Computed values

When monoclinic RhPtCa$_{2}$Si$_{2}$ (space group P2$_{1}$/m, monoclinic) (-1.5% isotropic strain within the (001) plane) is calculated with PBEsol, the density of states within about 0.4 eV of the Fermi energy is 0.524 states/eV per atom, the elastic strain energy is 3.802 meV per atom and the average in-plane stress (tensile positive) is -2.017 GPa.
We ran MS-PBEl on CdSnAs2 (space group Ama2) and found that its density of states within about 0.4 eV of the Fermi energy is 0.117 states/eV per atom.
When monoclinic Ag$_{2}$Sb$_{2}$MnSe$_{6}$ (space group C2, monoclinic) (C2-ordered, unlike-pair fraction 67%) is calculated with EV93, the density of states within about 0.4 eV of the Fermi energy is 0.396 states/eV per atom, the near-E$_{F}$ spin polarization is 42.39 % and the maximum atom-resolved spin moment is 3.975 μB.
We ran rSCAN on HfTiMo2Si8 (space group P2) and found that its density of states within about 0.4 eV of the Fermi energy is 0.323 states/eV per atom.
We ran r2SCAN on monoclinic WCu$_{2}$Se$_{5}$ (space group C2/m, monoclinic) and found that its density of states within about 0.4 eV of the Fermi energy is 0.446 states/eV per atom.
When orthorhombic AlSn$_{5}$Co$_{6}$ (space group Cmmm, orthorhombic) (FM ordering) is calculated with r2SCAN+rVV10, the density of states within about 0.4 eV of the Fermi energy is 0.235 states/eV per atom, the near-E$_{F}$ spin polarization is 13.22 % and the maximum atom-resolved spin moment is 1.020 μB.
We ran optB88-vdW on tetragonal PbGa$_{2}$Ir$_{4}$Sr$_{4}$Ge (space group I4mm, tetragonal) and found that its density of states within about 0.4 eV of the Fermi energy is 0.496 states/eV per atom.
We ran r2SCAN on tetragonal CoFeTiSi (space group P4$_{2}$22, tetragonal) and found that its density of states within about 0.4 eV of the Fermi energy is 0.391 states/eV per atom, its near-E$_{F}$ spin polarization is 71.75 % and its maximum atom-resolved spin moment is 0.791 μB.
When tetragonal Ni$_{2}$PtFe$_{2}$Mn (space group P4mm, tetragonal) (-1% isotropic strain within the (001) plane) is calculated with PBEsol (remark: doubtful), the density of states within about 0.4 eV of the Fermi energy is 1.014 states/eV per atom, the maximum atom-resolved spin moment is 2.800 μB, the elastic strain energy is 1.848 meV per atom and the average in-plane stress (tensile positive) is -0.777 GPa.
We ran SOGGA11 on brownmillerite Fe$_{2}$Sr$_{2}$O$_{5}$ (space group Pbcm, orthorhombic) and found that its density of states within about 0.4 eV of the Fermi energy is 0.491 states/eV per atom, its near-E$_{F}$ spin polarization is -34.13 % and its maximum atom-resolved spin moment is 3.733 μB. When Fe2Sr2O5 (Pnma) is measured, the ordered moment is 4.5 μB (for Fe, 77 K).
When orthorhombic GaAlPt$_{2}$NiTi (space group Amm2, orthorhombic) is calculated with r2SCAN+rVV10, the density of states within about 0.4 eV of the Fermi energy is 0.653 states/eV per atom.
We ran rev-vdW-DF2 on monoclinic Mo$_{3}$TiSe$_{5}$Te$_{3}$ (space group Cm, monoclinic) (+0.75% isotropic strain within the (100) plane) and found that its density of states within about 0.4 eV of the Fermi energy is 0.400 states/eV per atom, its elastic strain energy is 1.095 meV per atom and its average in-plane stress (tensile positive) is 1.073 GPa.
When FeRh2Al (space group P4/mmm) (spins parallel) is calculated with r2SCAN, the density of states within about 0.4 eV of the Fermi energy is 0.503 states/eV per atom, the near-E$_{F}$ spin polarization is -48.33 % and the maximum atom-resolved spin moment is 3.510 μB.
We ran PBEsol on orthorhombic Pb$_{4}$Mn (space group Fmmm, orthorhombic) (-2% isotropic strain within the (001) plane) (remark: not the ground state; doubtful: the average over energy may be far from the value at the Fermi level itself, and can even change the other way) and found that its density of states within about 0.4 eV of the Fermi energy is 0.642 states/eV per atom.
When Nb2Se (space group C2/m) is calculated with GFN1-xTB (tight binding), the density of states within about 0.4 eV of the Fermi energy is 1.571 states/eV per atom.
We ran r2SCAN+D3(BJ) on TaW3S4Te4 (space group Pm) and found that its density of states within about 0.4 eV of the Fermi energy is 0.277 states/eV per atom.